gas-phase reaction MoOF4 + SiH3NHSiH3 → Mo(N(SiH3)2)(OH)F4, second reactant: a molecular model of an imide bridge; surface modeled: silicon nitride by ωB97X-D3(BJ) -> Δ_rS(298 K, 1 bar) -173.1 J/(mol K), ΔZPE of reaction 3.8 kJ/mol
gas-phase reaction HfI4 + cyclo[OSiH2OSiH2OSiH2OSiH2] → Hf(OSiH2OSiH2OSiH2OSiH2I)I3, second reactant: a molecular model of a siloxane ring of four Si; surface modeled: silica by ωB97X-D3(BJ) (remark: the new group bends back onto the metal, which a surface may not allow; the bond is only partly broken in the product) -> Δ_rS(298 K, 1 bar) -179.2 J/(mol K), ΔZPE of reaction 1.1 kJ/mol
gas-phase silylation Ti(N(CH3)2)3Cp + Si2H6 → Ti(N(CH3)2)2(SiH3)Cp + SiH3N(CH3)2 by ωB97X-D3(BJ) -> Δ_rS(298 K, 1 bar) 16.5 J/(mol K), ΔZPE of reaction 4.4 kJ/mol
the gas-phase oxidative addition NbCp(CO)3 + NH3 → NbH(NH2)Cp(CO)3 by ωB97X-D3(BJ) -> Δ_rS(298 K, 1 bar) -151.0 J/(mol K), ΔZPE of reaction -3.6 kJ/mol
the gas-phase ligand exchange CoCp2 + AlH3 → CoHCp + AlH2Cp by ωB97X-D3(BJ) -> Δ_rS(298 K, 1 bar) 59.6 J/(mol K), ΔZPE of reaction 2.5 kJ/mol
gas-phase reaction MoO2F2 + CH3OH → MoO2(CH3O)F + HF by ωB97X-D3(BJ) -> Δ_rS(298 K, 1 bar) -5.6 J/(mol K), ΔZPE of reaction -6.2 kJ/mol
gas-phase oxidative-addition pathway from RhCl(CO) + NH3 to RhH(NH2)Cl(CO) by ωB97X-D3(BJ) -> Δ_rS(298 K, 1 bar) -140.8 J/(mol K), ΔZPE of reaction 2.9 kJ/mol
gas-phase formation of NbCl4I and SiH2ClI from NbCl5 and SiH2I2 via ligand exchange by ωB97X-D3(BJ) -> Δ_rS(298 K, 1 bar) 14.5 J/(mol K), ΔZPE of reaction 0.4 kJ/mol